DFT results

According to HSE06, trigonal RuV2(11-20) surface (space group P-3m1) (8.4 Å thick) has a density of states within about 0.2 eV of the Fermi level of 0.646 states/eV per atom.
According to MACE-MPA-0 (machine-learned potential), the (110) surface of Zr3Ti2Ag (space group P4/mmm) (8.7 Å film) has a surface energy of 1.40 J/m2.
At the r2SCAN level, a neutral Zn monovacancy in hexagonal Zn6HfSc2 (space group P6/mmm) (simulation box of 27 atoms) shows a mean outward shift of the defect site's first shell of neighbours of 0.011 Å and a largest shift of a host atom of 0.210 Å.
At the HSE06 level, the (11-20) surface of Ba2AuP (space group R3m) (9.1 Å film) shows an ionization potential of 2.88 eV.
At the HSE06 level, a neutral interstitial Cu atom in triclinic ordered CdS0.1Se0.5Te0.4 (space group P1) (simulation box of 40 atoms) shows a theoretical widest gap near the Fermi level of 0.919 eV and a theoretical gap between filled and empty levels of 0.000 eV.
At the TPSS level, In on a lattice site in tetragonal Al (space group I4/mmm) (sublattice concentration 1/36) (remark: doubtful: it includes the strain energy of another functional's geometry) shows a substitution energy of 0.76 eV.
At the PBEsol level, Ta substituting for V (next to 6 Al and 6 V) in V5Al4 (space group I4/mmm) (1 in 15) shows a density of states within about 0.4 eV of the Fermi level of 0.684 states/eV per atom.
According to r2SCAN, a Cd atom occupying a Bi lattice site in monoclinic BiIn2LaTe4 (space group P2/m) (sublattice concentration 1/4) has a substitution energy of -0.14 eV.
At the LDA+SOC level, AlB2-type ZrB2 shows a density of states within about 0.4 eV of the Fermi level of 0.104 states/eV per atom.
According to HSE06, an atomically thin sheet of rhombohedral La2GeI2 (space group R-3m) (1 monolayer) has an ionization potential of 5.09 eV.
At the PBEsol level, tetragonal Pd3ScYMg (space group I4/mmm) shows a formation energy of -0.80 eV/atom.
At the HSE06 level, a Cr atom occupying a Ti lattice site (site 4 of 5) in rhombohedral ordered Hf0.25Zr0.125Ti0.625N (space group R3m) (dopant: Cr, 20%) shows a net spin moment of the cell of 2.267 μB and a largest spin moment on one atom of 2.354 μB.